Relaxed structures from a DFT study of an O vacancy near the interface of orthorhombic HfO2(100) on amorphous SiO2

They can include metastable forms and reference structures, such as a clean host or a free molecule. Learned potentials proposed many of the starting structures, and made any amorphous part.

A periodic cell (Hf50O173Si37, charge +2), relaxed in HSE06:
260
Lattice="11.2608 0 0 0.0512 11.2991 0 0 0 25.829" pbc="T T T"
O 9.669 7.973 -0.002
O 11.196 10.222 0.008
O 6.73 1.103 0.128
O 2.881 6.033 0.085
O 4.96 7.667 0.208
O 9.295 1.926 0.276
O 0.383 6.779 0.26
O 7.269 8.845 0.275
O 2.471 10.936 0.333
O 4.87 4.153 0.425
Hf 2.419 1.838 0.909
Hf 9.107 4.123 0.925
Hf 1.112 4.983 0.927
Hf 3.577 9.314 1.055
Hf 4.622 5.898 1.244
Hf 11.285 8.57 1.157
Hf 6.834 10.701 1.214
Hf 5.897 2.803 1.339
Hf 10.446 0.606 1.386
Hf 8.225 7.368 1.385
O 8.78 10.706 1.726
O 4.239 1.602 1.757
O 10.907 3.709 1.815
O 6.562 6.177 1.86
O 1.889 8.437 1.873
O 0.968 1.079 2.396
O 7.697 3.329 2.399
O 5.359 10.047 2.367
O 2.04 3.377 2.468
O 9.926 7.9 2.532
O 3.242 5.55 2.635
O 8.886 5.592 2.556
O 4.178 7.872 2.627
O 11.018 10.184 2.637
O 6.484 1.019 2.693
O 0.756 6.134 2.909
O 7.521 8.602 2.993
O 3.056 10.68 2.973
O 9.802 1.631 3.065
O 5.319 3.964 3.054
Hf 4.629 0.505 3.55
Hf 0.283 2.827 3.569
Hf 7.051 5.095 3.611
Hf 2.449 7.277 3.584
Hf 9.264 9.645 3.674
Hf 5.666 8.546 3.926
Hf 1.294 10.804 3.907
Hf 7.951 1.812 3.97
Hf 3.452 4.05 4.018
Hf 10.307 6.285 3.992
O 3.545 1.947 4.467
O 10.366 4.238 4.487
O 5.83 6.492 4.479
O 1.306 8.732 4.491
O 8.1 11.061 4.485
O 0.568 1.251 4.95
O 7.306 3.56 5.035
O 9.579 8.068 5.035
O 5.078 10.316 4.979
O 2.775 5.797 5.126
O 8.467 5.811 5.168
O 3.977 8.051 5.242
O 10.728 10.298 5.202
O 6.185 1.302 5.306
O 1.749 3.501 5.319
O 9.191 2.045 5.656
O 4.704 4.264 5.739
O 0.214 6.494 5.732
O 6.94 8.789 5.657
O 2.499 11.022 5.682
Hf 2.349 1.711 6.215
Hf 9.11 4.085 6.214
Hf 0.139 8.584 6.241
Hf 6.844 10.833 6.221
Hf 4.604 6.321 6.251
Hf 10.362 0.612 6.473
Hf 5.895 2.882 6.623
Hf 8.136 7.417 6.555
Hf 3.679 9.621 6.578
Hf 1.388 5.096 6.716
O 10.915 3.946 7.126
O 6.45 6.219 7.126
O 1.976 8.53 7.134
O 8.67 10.77 7.064
O 4.073 1.899 7.281
O 0.832 1.208 7.54
O 9.903 7.99 7.616
O 5.395 10.238 7.62
O 7.676 3.438 7.683
O 3.227 5.64 7.733
O 8.822 5.705 7.785
O 11.062 10.235 7.789
O 6.463 1.189 7.927
O 4.293 7.957 7.854
O 9.696 1.635 8.196
O 1.87 3.561 8.302
O 0.826 6.341 8.325
O 7.542 8.553 8.289
O 3.075 10.892 8.364
O 5.369 3.962 8.465
Hf 9.241 9.783 8.798
Hf 4.711 0.677 8.947
Hf 11.237 2.793 8.877
Hf 7.05 5.232 8.875
Hf 2.519 7.441 8.887
Hf 10.237 6.51 9.145
Hf 7.936 1.863 9.241
Hf 5.727 8.658 9.233
Hf 1.238 10.928 9.153
Hf 3.572 4.083 9.29
O 1.214 8.829 9.6
O 10.443 4.475 9.733
O 5.73 6.56 9.688
O 8.138 11.161 9.802
O 1.006 1.497 10.097
O 3.634 2.071 10.178
O 9.618 8.319 10.236
O 5.168 10.434 10.201
O 8.494 5.977 10.35
O 7.493 3.648 10.404
O 2.729 5.754 10.37
O 10.672 10.645 10.381
O 3.892 8.157 10.531
O 6.289 1.413 10.645
O 9.596 2.216 10.589
O 7.056 8.857 10.887
O 11.252 6.756 10.964
O 4.724 4.373 11.119
O 2.11 10.674 11.18
Hf 9.3 4.187 11.407
Hf 0.171 8.881 11.36
Hf 4.558 6.445 11.465
Hf 6.815 10.766 11.513
Hf 2.32 1.414 11.718
Hf 8.383 7.5 11.809
Hf 10.012 0.651 11.882
Hf 5.989 3.07 11.879
O 0.184 4.178 12.121
Hf 1.355 5.914 12.079
O 6.476 6.471 12.148
O 1.812 8.1 12.266
O 8.29 0.149 12.545
Hf 3.374 9.478 12.478
O 0.46 1.556 12.657
O 8.834 5.674 12.925
O 10.065 8.118 12.889
O 2.612 2.975 13.035
O 10.955 10.333 13.003
O 3.278 0.286 13.113
O 9.601 2.813 13.068
O 3.264 5.875 13.069
O 4.761 7.915 13.109
O 5.466 10.503 13.07
O 5.318 1.838 13.233
Si 11.184 2.997 13.241
O 7.084 3.921 13.28
O 7.463 8.396 13.428
Si 6.242 7.393 13.526
Si 4.742 0.478 13.836
O 0.988 5.953 14.005
Si 7.759 5.152 14.081
Si 10.458 9.189 14.062
O 2.885 9.488 14.39
Si 2.264 3.172 14.611
Si 2.505 5.932 14.552
O 6.596 6.224 14.612
O 0.619 3.176 14.672
O 0.45 8.657 14.949
O 9.29 9.528 15.128
O 2.85 4.533 15.263
O 8.619 4.86 15.42
Si 2.022 8.637 15.409
O 4.802 0.509 15.466
O 2.71 7.175 15.549
O 2.77 1.988 15.56
O 0.494 0.03 16.02
O 9.413 7.216 16.327
Si 4.115 1.679 16.384
O 5.056 3.005 16.473
Si 9.359 5.633 16.632
Si 9.133 8.788 16.568
O 9.709 1.4 16.723
O 10.784 4.899 16.907
O 1.864 9.258 16.94
Si 0.021 1.234 16.982
Si 0.531 10.113 17.148
O 7.533 2.878 17.223
O 7.717 9.073 17.328
O 0.724 2.598 17.386
O 10.391 9.39 17.443
Si 6.076 3.438 17.649
O 3.705 1.296 17.916
Si 8.741 2.063 17.858
O 6.152 5.015 18.008
Si 11.086 3.806 18.058
O 8.675 5.446 18.069
O 0.41 0.135 18.331
O 8.178 0.847 18.731
O 9.779 3.026 18.66
Si 7.021 8.811 18.804
Si 7.339 5.694 18.91
O 5.621 2.673 18.994
O 7.248 7.267 19.124
O 5.433 9.006 19.155
O 0.655 4.4 19.266
Si 4.31 1.809 19.35
O 1.328 6.933 19.601
O 0.863 9.502 19.708
O 7.78 9.791 19.837
Si 0.281 10.962 19.968
Si 8.447 11.23 20.033
O 4.785 0.525 20.173
Si 1.184 5.479 20.308
O 10.009 10.988 20.293
O 3.335 2.646 20.354
O 7.47 5.011 20.355
Si 1.589 8.27 20.465
O 3.145 8.651 20.504
Si 4.75 8.744 20.624
O 2.637 5.088 20.842
O 1.008 0.534 21.037
O 5.088 4.369 21.15
O 7.862 0.737 21.286
O 5.311 7.405 21.33
Si 3.58 3.914 21.375
Si 6.596 4.58 21.64
O 0.2 5.607 21.584
Si 4.708 0.145 21.746
O 5.125 9.885 21.715
O 0.847 8.105 21.9
O 7.216 3.197 22.166
O 3.241 0.375 22.309
Si 7.204 1.621 22.431
Si 1.694 0.69 22.505
O 5.708 1.053 22.629
Si 0.413 6.748 22.721
O 6.546 5.705 22.807
Si 5.547 6.981 22.877
O 3.374 3.704 22.975
O 1.415 2.165 23.09
O 4.152 6.698 23.623
O 10.347 6.789 23.627
O 1.2 10.912 23.593
O 1.652 6.427 23.683
O 6.264 8.17 23.736
O 8.113 1.416 23.754
Si 2.529 2.872 24.083
Si 2.862 7.009 24.588
O 3.322 1.751 24.904
O 2.71 8.525 25.118
Si 7.926 1.943 25.241
Si 10.166 6.441 25.215
Si 5.914 8.676 25.209
Si 1.162 11.075 25.188
O 1.895 3.588 25.456
O 10.665 4.801 25.48
O 7.434 3.438 25.602
O 5.25 10.108 25.575
O 0.601 1.239 25.712
O 8.626 5.889 25.779

A periodic cell (Hf50O173Si37, charge +1, net moment 1 μB), relaxed in HSE06:
260
Lattice="11.2608 0 0 0.0512 11.2991 0 0 0 25.829" pbc="T T T"
O 11.168 10.202 0.031
O 6.725 1.053 0.117
O 2.866 5.997 0.104
O 4.932 7.641 0.222
O 9.276 1.876 0.27
O 0.352 6.747 0.286
O 7.238 8.835 0.285
O 4.873 4.135 0.419
O 2.447 10.91 0.383
Hf 2.394 1.817 0.945
Hf 9.074 4.085 0.941
Hf 1.092 4.949 0.959
Hf 3.541 9.281 1.086
Hf 11.245 8.544 1.174
Hf 5.88 2.77 1.335
Hf 4.599 5.865 1.266
Hf 6.8 10.68 1.259
Hf 10.417 0.586 1.429
Hf 8.189 7.349 1.394
O 4.218 1.587 1.788
O 8.75 10.69 1.758
O 10.863 3.686 1.851
O 6.536 6.169 1.875
O 1.846 8.407 1.889
O 7.657 3.304 2.408
O 2.004 3.362 2.449
O 5.309 10.037 2.404
O 0.928 1.071 2.454
O 9.878 7.883 2.542
O 3.181 5.541 2.625
O 8.841 5.567 2.579
O 4.141 7.856 2.647
O 6.457 1.001 2.716
O 10.987 10.166 2.67
O 0.702 6.108 2.938
O 5.279 3.972 3.034
O 7.475 8.604 2.998
O 3.006 10.666 3.028
O 9.757 1.608 3.109
Hf 4.582 0.494 3.596
Hf 0.248 2.815 3.61
Hf 7.012 5.073 3.633
Hf 2.402 7.274 3.603
Hf 9.226 9.635 3.701
Hf 7.911 1.787 4.014
Hf 3.41 4.033 4.003
Hf 10.249 6.255 4.012
Hf 5.625 8.536 3.958
Hf 1.246 10.813 3.976
O 3.474 1.942 4.476
O 10.299 4.202 4.536
O 5.792 6.477 4.488
O 1.244 8.73 4.508
O 8.058 11.036 4.531
O 0.497 1.263 5.033
O 9.524 8.05 5.045
O 5.035 10.297 5.017
O 7.266 3.535 5.051
O 2.731 5.779 5.103
O 1.663 3.512 5.239
O 8.423 5.784 5.21
O 3.918 8.03 5.249
O 6.144 1.276 5.314
O 10.661 10.318 5.254
O 4.644 4.23 5.725
O 0.162 6.488 5.73
O 6.912 8.774 5.687
O 2.437 11.027 5.729
O 9.117 2.001 5.763
Hf 2.276 1.765 6.272
Hf 9.052 4.049 6.282
Hf 4.537 6.297 6.262
Hf 0.059 8.574 6.253
Hf 6.809 10.828 6.264
Hf 10.309 0.605 6.605
Hf 8.069 7.375 6.583
Hf 3.616 9.614 6.603
Hf 5.815 2.847 6.653
Hf 1.335 5.09 6.659
O 6.378 6.191 7.122
O 1.894 8.494 7.139
O 4.087 1.73 7.201
O 10.87 3.946 7.201
O 8.623 10.777 7.176
O 0.808 1.122 7.624
O 9.841 7.914 7.634
O 5.366 10.19 7.638
O 7.582 3.411 7.715
O 3.121 5.621 7.688
O 8.729 5.642 7.835
O 10.986 10.155 7.81
O 4.241 7.926 7.855
O 6.475 1.136 7.96
O 1.947 3.366 7.969
O 7.479 8.513 8.335
O 9.718 1.728 8.439
O 5.213 3.923 8.437
O 0.744 6.226 8.356
O 3.039 10.76 8.379
Hf 4.696 0.613 8.933
Hf 6.897 5.181 8.895
Hf 2.475 7.381 8.865
Hf 9.173 9.678 8.857
Hf 0.147 2.847 8.956
Hf 10.149 6.373 9.177
Hf 1.192 10.774 9.156
Hf 7.87 1.898 9.337
Hf 3.397 4.005 9.347
Hf 5.66 8.649 9.276
O 5.652 6.554 9.694
O 1.202 8.724 9.666
O 10.283 4.312 9.885
O 3.482 1.922 10
O 8.232 11.206 9.964
O 0.577 1.202 10.178
O 9.544 8.112 10.222
O 5.135 10.414 10.225
O 2.691 5.791 10.262
O 10.64 10.317 10.336
O 7.252 3.685 10.413
O 8.355 5.929 10.389
O 3.848 8.147 10.537
O 6.134 1.436 10.607
O 1.574 3.502 10.713
O 11.237 6.519 11.028
O 6.951 8.905 10.955
O 4.608 4.269 11.059
O 2.254 10.803 11.133
O 9.092 2.191 11.157
Hf 4.424 6.362 11.432
Hf 0.096 8.613 11.418
Hf 2.167 1.526 11.512
Hf 8.97 4.244 11.495
Hf 6.678 10.908 11.643
Hf 9.906 0.389 11.65
Hf 8.176 7.521 11.825
Hf 1.214 5.254 11.869
Hf 5.875 3.028 12.093
O 6.335 6.325 12.161
O 1.776 8.18 12.31
Hf 3.307 9.425 12.311
O 8.41 11.024 12.572
O 10.73 3.95 12.675
O 0.219 1.439 12.77
O 2.983 5.786 12.841
O 9.841 8.144 12.871
O 10.946 10.267 12.886
O 3.446 1.044 12.982
O 8.732 5.781 12.972
O 5.119 10.356 13.046
O 6.062 1.251 13.112
O 7.436 3.779 13.223
O 4.577 7.704 13.165
O 1.866 3.28 13.366
Si 0.288 2.856 13.477
O 7.248 8.236 13.535
O 4.541 3.44 13.589
Si 6.062 7.196 13.568
Si 4.764 0.505 13.766
O 0.79 5.815 13.803
Si 10.28 9.261 13.98
Si 7.772 5.136 14.13
O 2.68 9.844 14.181
Si 2.266 6.121 14.335
Si 3.196 3.529 14.421
O 6.444 5.983 14.617
O 0.269 8.73 14.842
O 9.137 9.654 15.056
O 2.906 4.905 15.203
O 2.496 7.439 15.214
Si 1.843 8.926 15.189
O 4.769 0.649 15.397
O 2.902 2.352 15.493
O 8.671 4.98 15.467
O 0.385 0.321 15.883
Si 11.129 1.807 16.026
O 9.548 1.842 16.246
Si 4.143 1.809 16.367
O 9.37 7.41 16.391
O 5.107 3.119 16.533
Si 9.099 9.002 16.548
Si 9.358 5.832 16.676
O 1.745 9.565 16.708
O 0.663 2.868 16.905
O 10.826 5.189 16.939
Si 0.498 10.499 17.122
O 7.53 3.053 17.321
O 7.679 9.223 17.333
O 10.339 9.731 17.327
Si 8.818 2.211 17.683
Si 6.07 3.559 17.755
O 3.692 1.394 17.872
Si 11.175 3.948 17.912
O 6.126 5.132 18.144
O 8.658 5.552 18.092
O 0.635 0.162 18.424
O 8.446 0.878 18.481
O 9.907 3.104 18.478
Si 7.032 8.947 18.821
O 5.606 2.706 19.041
Si 7.356 5.83 18.983
O 0.815 4.351 19.157
O 7.339 7.414 19.183
O 5.432 9.037 19.159
Si 4.277 1.836 19.339
O 1.345 6.887 19.605
O 0.734 9.399 19.822
O 7.745 10.016 19.801
Si 8.511 0.097 19.904
Si 0.358 10.946 19.939
O 4.698 0.506 20.116
Si 1.228 5.424 20.283
O 10.074 11.084 20.284
O 3.337 2.662 20.379
O 7.487 5.135 20.424
Si 1.569 8.221 20.493
O 3.12 8.66 20.486
Si 4.723 8.76 20.612
O 2.673 5.087 20.878
O 1.101 0.437 21.079
O 7.958 1.054 21.058
O 5.118 4.36 21.204
O 5.278 7.42 21.328
Si 3.605 3.908 21.419
O 0.214 5.501 21.55
Si 4.725 0.165 21.702
Si 6.613 4.652 21.695
O 5.119 9.901 21.692
O 0.903 7.974 21.954
Si 7.279 1.705 22.347
O 7.274 3.303 22.253
O 3.316 0.42 22.39
Si 1.741 0.65 22.539
O 5.8 1.08 22.479
Si 0.416 6.619 22.728
O 6.52 5.772 22.858
Si 5.495 7.027 22.887
O 3.381 3.681 23.011
O 1.426 2.125 23.123
O 4.098 6.717 23.615
O 10.339 6.686 23.625
O 1.248 10.878 23.638
O 8.114 1.393 23.708
O 1.623 6.294 23.733
O 6.194 8.226 23.742
Si 2.528 2.845 24.116
Si 2.816 6.968 24.608
O 3.328 1.74 24.954
O 2.653 8.482 25.143
Si 7.916 1.894 25.214
Si 10.147 6.396 25.228
Si 5.87 8.674 25.238
Si 1.147 11.048 25.226
O 1.872 3.56 25.478
O 10.641 4.759 25.509
O 7.423 3.388 25.591
O 5.198 10.094 25.626
O 0.586 1.212 25.753
O 8.603 5.855 25.8
O 9.644 7.938 25.819

A periodic cell (Hf50O173Si37), relaxed in HSE06:
260
Lattice="11.2608 0 0 0.0512 11.2991 0 0 0 25.829" pbc="T T T"
O 11.174 10.21 0.029
O 6.731 1.06 0.109
O 2.871 6.006 0.108
O 4.934 7.65 0.223
O 9.279 1.881 0.259
O 0.353 6.755 0.292
O 7.239 8.843 0.283
O 4.88 4.146 0.415
O 2.451 10.921 0.384
Hf 2.398 1.826 0.946
Hf 9.077 4.094 0.939
Hf 1.095 4.957 0.962
Hf 3.544 9.294 1.099
Hf 11.25 8.555 1.177
Hf 5.885 2.779 1.332
Hf 4.605 5.873 1.269
Hf 6.806 10.691 1.258
Hf 10.421 0.595 1.427
Hf 8.193 7.359 1.396
O 4.224 1.595 1.784
O 10.866 3.69 1.845
O 8.754 10.696 1.752
O 6.542 6.178 1.872
O 1.849 8.415 1.893
O 7.663 3.311 2.403
O 2.008 3.372 2.442
O 5.318 10.043 2.407
O 0.934 1.077 2.45
O 9.884 7.89 2.542
O 3.186 5.548 2.625
O 8.845 5.576 2.576
O 6.461 1.01 2.709
O 4.145 7.865 2.651
O 10.99 10.175 2.667
O 0.707 6.112 2.937
O 5.285 3.982 3.026
O 7.481 8.609 2.998
O 3.014 10.671 3.021
O 9.759 1.615 3.102
Hf 4.591 0.501 3.599
Hf 0.253 2.822 3.61
Hf 7.019 5.08 3.635
Hf 2.408 7.281 3.61
Hf 9.232 9.64 3.706
Hf 7.915 1.793 4.015
Hf 3.416 4.041 4.004
Hf 10.254 6.262 4.015
Hf 5.632 8.541 3.965
Hf 1.253 10.819 3.978
O 3.479 1.95 4.465
O 10.3 4.208 4.529
O 5.799 6.483 4.485
O 1.248 8.736 4.506
O 8.061 11.042 4.524
O 0.502 1.268 5.023
O 7.269 3.541 5.047
O 9.527 8.056 5.044
O 5.039 10.303 5.017
O 2.737 5.785 5.099
O 1.665 3.52 5.224
O 8.43 5.788 5.21
O 6.148 1.282 5.306
O 3.924 8.034 5.25
O 10.668 10.322 5.25
O 4.647 4.234 5.72
O 0.171 6.496 5.723
O 6.917 8.778 5.686
O 2.447 11.032 5.72
O 9.121 2.006 5.756
Hf 2.281 1.774 6.271
Hf 9.054 4.053 6.288
Hf 4.543 6.302 6.271
Hf 0.062 8.58 6.261
Hf 6.81 10.836 6.271
Hf 10.31 0.609 6.609
Hf 8.072 7.378 6.592
Hf 3.621 9.619 6.611
Hf 5.817 2.852 6.66
Hf 1.342 5.095 6.657
O 6.384 6.189 7.121
O 1.898 8.501 7.138
O 4.093 1.727 7.19
O 10.876 3.951 7.188
O 8.628 10.772 7.164
O 0.816 1.121 7.603
O 9.848 7.912 7.631
O 5.375 10.19 7.64
O 7.588 3.413 7.712
O 3.124 5.628 7.678
O 8.732 5.644 7.838
O 10.987 10.158 7.809
O 1.959 3.367 7.938
O 4.246 7.927 7.853
O 6.476 1.142 7.951
O 7.483 8.509 8.333
O 9.722 1.73 8.423
O 5.219 3.923 8.432
O 0.748 6.224 8.35
O 3.048 10.761 8.374
Hf 4.698 0.625 8.947
Hf 0.165 2.848 8.946
Hf 6.903 5.179 8.911
Hf 2.481 7.374 8.874
Hf 9.174 9.68 8.863
Hf 10.157 6.367 9.188
Hf 1.204 10.767 9.157
Hf 7.878 1.898 9.34
Hf 5.662 8.652 9.285
Hf 3.396 3.996 9.356
O 5.658 6.558 9.693
O 1.199 8.714 9.662
O 10.292 4.307 9.877
O 8.21 11.199 9.928
O 3.481 1.929 9.987
O 0.582 1.198 10.135
O 9.55 8.107 10.216
O 5.133 10.418 10.231
O 2.695 5.785 10.253
O 10.642 10.314 10.336
O 7.266 3.687 10.418
O 8.37 5.92 10.396
O 3.85 8.149 10.53
O 6.138 1.441 10.602
O 1.577 3.498 10.657
O 11.243 6.502 11.043
O 6.959 8.909 10.95
O 9.095 2.183 11.14
O 4.615 4.275 11.05
O 2.244 10.812 11.125
Hf 4.405 6.362 11.436
Hf 0.103 8.607 11.425
Hf 2.13 1.549 11.534
Hf 9.009 4.228 11.517
Hf 6.698 10.917 11.643
Hf 9.964 0.408 11.654
Hf 8.177 7.514 11.822
Hf 1.175 5.193 11.908
Hf 5.887 3.042 12.1
O 6.328 6.319 12.154
O 1.787 8.208 12.307
Hf 3.309 9.457 12.31
O 8.436 11.047 12.545
O 0.268 1.456 12.672
O 10.75 3.9 12.684
O 2.949 5.798 12.829
O 9.833 8.156 12.862
O 10.956 10.268 12.888
O 3.458 1.034 12.959
O 8.74 5.785 12.973
O 6.074 1.261 13.105
O 5.139 10.36 13.053
O 7.453 3.782 13.235
O 4.573 7.699 13.167
O 1.864 3.277 13.319
O 7.244 8.231 13.525
Si 0.259 2.786 13.605
O 4.54 3.454 13.571
Si 6.059 7.189 13.562
Si 4.774 0.516 13.759
O 0.767 5.833 13.814
Si 10.271 9.271 13.977
Si 7.79 5.143 14.141
O 2.678 9.861 14.172
Si 2.246 6.144 14.334
Si 3.173 3.543 14.379
O 6.449 5.981 14.613
O 0.259 8.729 14.829
O 9.122 9.662 15.043
O 2.903 4.92 15.177
O 2.479 7.466 15.214
Si 1.826 8.959 15.187
O 4.774 0.676 15.388
O 2.907 2.375 15.467
O 8.688 5.025 15.479
Si 11.128 1.977 15.822
O 0.333 0.427 15.87
O 9.544 1.955 16.21
Si 4.14 1.843 16.351
O 9.397 7.449 16.416
O 5.109 3.147 16.533
Si 9.11 9.041 16.551
Si 9.379 5.867 16.695
O 1.711 9.646 16.676
O 0.651 2.888 16.914
O 10.836 5.226 16.98
Si 0.475 10.621 17.076
O 7.529 3.088 17.343
O 7.678 9.242 17.329
O 10.331 9.808 17.31
Si 8.847 2.252 17.648
Si 6.07 3.585 17.758
O 3.687 1.423 17.857
Si 11.188 3.941 17.912
O 8.644 5.598 18.095
O 6.112 5.162 18.153
O 0.661 0.188 18.435
O 8.458 0.91 18.448
O 9.894 3.147 18.5
Si 7.031 8.98 18.817
O 5.589 2.738 19.045
Si 7.345 5.863 18.982
O 0.823 4.357 19.17
O 7.324 7.449 19.199
O 5.427 9.068 19.153
Si 4.262 1.864 19.325
O 1.341 6.904 19.612
O 7.737 10.062 19.787
Si 8.515 0.143 19.869
O 0.704 9.409 19.85
Si 0.354 10.965 19.927
O 4.679 0.531 20.103
Si 1.224 5.436 20.281
O 10.07 11.12 20.275
O 3.325 2.684 20.378
O 7.477 5.169 20.427
Si 1.562 8.24 20.496
O 3.113 8.69 20.478
Si 4.715 8.788 20.601
O 2.67 5.114 20.892
O 7.957 1.096 21.033
O 1.096 0.445 21.083
O 5.112 4.378 21.212
O 5.264 7.448 21.326
Si 3.598 3.926 21.418
O 0.213 5.515 21.555
Si 4.72 0.193 21.688
Si 6.608 4.677 21.693
O 5.115 9.928 21.684
O 0.923 7.983 21.97
Si 7.282 1.732 22.327
O 7.274 3.332 22.256
O 3.318 0.445 22.391
Si 1.739 0.661 22.535
O 5.801 1.106 22.46
Si 0.423 6.628 22.732
O 6.511 5.798 22.856
Si 5.486 7.051 22.882
O 3.377 3.691 23.012
O 1.421 2.133 23.129
O 4.093 6.737 23.615
O 10.343 6.701 23.628
O 1.258 10.886 23.639
O 8.111 1.41 23.693
O 1.62 6.296 23.747
O 6.185 8.248 23.74
Si 2.527 2.853 24.115
Si 2.814 6.979 24.614
O 3.33 1.751 24.954
Si 7.919 1.903 25.203
Si 10.152 6.407 25.23
O 2.65 8.492 25.152
Si 5.868 8.686 25.241
Si 1.154 11.057 25.225
O 1.874 3.569 25.479
O 10.645 4.769 25.507
O 7.427 3.396 25.587
O 5.198 10.105 25.632
O 0.59 1.22 25.751
O 8.607 5.865 25.799
O 9.647 7.949 25.821
